low-density non-crystalline InGaZnO4 (mass density 4.75 g/cm³), O atom (bonded to 2 Ga and 1 Zn at 1.83 to 1.95 Å), undefected host, quenched structure no. 8
functional: DFT (r2SCAN)
remark: such values missed their lab check; a learned potential made the glass; the sign means little, as η is near 1
nuclear quadrupole coupling constant C_Q of ¹⁷O: -5.07 MHz
EFG asymmetry parameter η: 0.91

amorphous In-Ga-Zn-O (In:Ga:Zn = 1:1:4), O atom (bonded to 1 Ga and 2 Zn; 2.96 Å from the defect) at an O vacancy holding one H (charge -1; as H on metal; the missing O was bonded to 1 Ga and 2 Zn; nearest metals Zn at 1.6 Å, Zn at 1.7 Å, Zn at 2.1 Å, Zn at 2.2 Å and Zn at 3.3 Å)
functional: HSE06 on r2SCAN geometries
remark: such values missed their lab check; a learned potential made the glass; it may ionize in a larger cell; metals trap two of the electrons, and in HSE06 such forms are almost never as stable as charge +1; includes a lasting rearrangement of the glass
nuclear quadrupole coupling constant C_Q of ¹⁷O: 4.70 MHz

amorphous In-Ga-Zn-O (In:Ga:Zn = 4:1:1), O atom (neighbours Ga at 1.91 Å (which has 4 O), Zn at 2.04 Å (4 O), In at 2.14 Å (5 O), In at 2.21 Å (6 O); 3.8 Å from the defect) at an O vacancy (charge +2; the missing O was bonded to 2 In, 1 Ga and 1 Zn; nearest metals Ga at 2.3 Å, In at 2.3 Å, In at 2.5 Å, Zn at 2.7 Å and In at 3.6 Å)
functional: DFT (r2SCAN)
remark: such values missed their lab check; a learned potential made the glass; includes a lasting rearrangement of the glass
nuclear quadrupole coupling constant C_Q of ¹⁷O: 1.89 MHz
EFG asymmetry parameter η: 0.67

amorphous In-Ga-Zn-O (In:Ga:Zn = 2:1:1), O atom (bonded to 3 In; to 4 In without the defect; 2.96 Å from the defect) at interstitial H (charge -1; as H on metal; nearest metals In at 1.7 Å, In at 2.1 Å, Zn at 2.5 Å, In at 3.2 Å and In at 3.4 Å)
functional: HSE06 on r2SCAN geometries
remark: such values missed their lab check; a learned potential made the glass; usually not the lowest form at this charge; includes a lasting rearrangement of the glass
nuclear quadrupole coupling constant C_Q of ¹⁷O: 6.23 MHz

amorphous In-Ga-Zn-O (In:Ga:Zn = 3:1:2), O atom (bonded to 3 In and 1 Zn; 2.16 Å from the defect) at interstitial H (charge +1; as a hydroxyl; nearest metals Zn at 2.3 Å, Zn at 2.5 Å, Zn at 2.5 Å, In at 2.6 Å and In at 2.7 Å)
functional: DFT (r2SCAN)
remark: such values missed their lab check; a learned potential made the glass; the sign means little, as η is near 1
nuclear quadrupole coupling constant C_Q of ¹⁷O: -2.66 MHz
EFG asymmetry parameter η: 0.96

non-crystalline Ga2O3, O atom (bonded to 3 Ga; 3.02 Å from the defect) at an O vacancy holding one H (charge -1; as H on metal; the missing O was bonded to 3 Ga; nearest metals Ga at 1.6 Å, Ga at 1.6 Å, Ga at 2.1 Å, Ga at 3.3 Å and Ga at 3.4 Å)
functional: HSE06 on r2SCAN geometries
remark: such values missed their lab check; a learned potential made the glass; metals trap two of the electrons, and in HSE06 such forms are almost never as stable as charge +1
nuclear quadrupole coupling constant C_Q of ¹⁷O: 6.50 MHz

amorphous indium gallium oxide with an atomic In:Ga ratio of 1:2, O atom (bonded to 2 In and 2 Ga; 2.41 Å from the defect) at an O vacancy holding one H (charge -1; as H on metal; the missing O was bonded to 2 In and 1 Ga; nearest metals Ga at 1.5 Å, In at 2.0 Å, In at 2.4 Å, Ga at 3.0 Å and Ga at 3.4 Å)
functional: LAK on r2SCAN geometries
remark: such values missed their lab check; a learned potential made the glass; metals trap two of the electrons, and in HSE06 such forms are almost never as stable as charge +1
nuclear quadrupole coupling constant C_Q of ¹⁷O: 2.62 MHz

amorphous indium zinc oxide with an atomic In:Zn ratio of 1:1, O atom (neighbours Zn at 2.05 Å (which has 5 O), In at 2.11 Å (4 O), In at 2.28 Å (6 O), In at 2.32 Å (4 O); 2.62 Å from the defect) at an O vacancy holding two H (charge 0; as two H on metals; the missing O was bonded to 4 In; nearest metals In at 2.1 Å, In at 2.2 Å, In at 2.2 Å, In at 2.3 Å and Zn at 3.5 Å)
functional: LAK on r2SCAN geometries
remark: such values missed their lab check; a learned potential made the glass
nuclear quadrupole coupling constant C_Q of ¹⁷O: 2.16 MHz
EFG asymmetry parameter η: 0.24

non-crystalline In2O3, O atom (bonded to 4 In at 2.06 to 2.27 Å), undefected host, quenched structure no. 3
functional: HSE06 on r2SCAN geometries
remark: such values missed their lab check; a learned potential made the glass
nuclear quadrupole coupling constant C_Q of ¹⁷O: 2.53 MHz

amorphous In-Ga-Zn-O (In:Ga:Zn = 1:1:2), O atom (bonded to 2 In, 1 Ga and 1 Zn at 1.86 to 2.23 Å), undefected host, quenched structure no. 5
functional: LAK on r2SCAN geometries
remark: such values missed their lab check; a learned potential made the glass; the sign means little, as η is near 1
nuclear quadrupole coupling constant C_Q of ¹⁷O: -2.57 MHz

amorphous Ga-Zn oxide (Ga:Zn = 2:1), O atom (bonded to 2 Ga and 2 Zn at 1.89 to 2.20 Å), defect-free, quenched sample 2
functional: LAK on r2SCAN geometries
remark: such values missed their lab check; a learned potential made the glass
nuclear quadrupole coupling constant C_Q of ¹⁷O: 2.83 MHz

amorphous In-Ga oxide (In:Ga = 3:1), O atom (bonded to 3 In and 1 Ga; to 2 In and 1 Ga without the defect; 2.39 Å from the defect) at an O vacancy holding two H (charge 0; as two H on metals; the missing O was bonded to 2 In and 2 Ga; nearest metals Ga at 2.1 Å, In at 2.1 Å, Ga at 2.2 Å, In at 2.5 Å and Ga at 3.3 Å)
functional: LAK on r2SCAN geometries
remark: such values missed their lab check; a learned potential made the glass
nuclear quadrupole coupling constant C_Q of ¹⁷O: 2.01 MHz

amorphous In-Ga-Zn oxide (In:Ga:Zn = 4:2:3), O atom (neighbours Zn at 1.90 Å (which has 4 O), Zn at 1.95 Å (4 O), In at 2.20 Å (5 O), In at 2.32 Å (6 O); 2.52 Å from the defect) at an O vacancy holding one H (charge -1; as H on metal; the missing O was bonded to 1 In, 1 Ga and 2 Zn; nearest metals In at 1.4 Å, In at 2.1 Å, In at 2.1 Å, Zn at 3.0 Å and Ga at 3.4 Å)
functional: HSE06 on r2SCAN geometries
remark: such values missed their lab check; a learned potential made the glass; metals trap two of the electrons, and in HSE06 such forms are almost never as stable as charge +1
nuclear quadrupole coupling constant C_Q of ¹⁷O: -1.85 MHz
EFG asymmetry parameter η: 0.22

amorphous In-Ga-Zn-O (In:Ga:Zn = 5:1:3), O atom (neighbours Ga at 1.86 Å (which has 4 O), In at 2.08 Å (5 O), In at 2.15 Å (6 O); 2.49 Å from the defect) at interstitial H (charge -1; as H on metal; nearest metals In at 1.8 Å, Ga at 2.0 Å, Ga at 2.6 Å, Zn at 2.8 Å and In at 3.4 Å)
functional: LAK on r2SCAN geometries
remark: such values missed their lab check; a learned potential made the glass; usually not the lowest form at this charge
nuclear quadrupole coupling constant C_Q of ¹⁷O: 5.08 MHz
EFG asymmetry parameter η: 0.34

amorphous indium zinc oxide with an atomic In:Zn ratio of 2:1, O atom (bonded to 4 In; 3.42 Å from the defect) at an O vacancy (charge +2; the missing O was bonded to 3 In; nearest metals In at 2.2 Å, In at 2.2 Å, In at 2.8 Å, In at 3.3 Å and In at 3.6 Å)
functional: DFT (r2SCAN)
remark: such values missed their lab check; a learned potential made the glass; includes a lasting rearrangement of the glass
nuclear quadrupole coupling constant C_Q of ¹⁷O: -1.95 MHz
EFG asymmetry parameter η: 0.24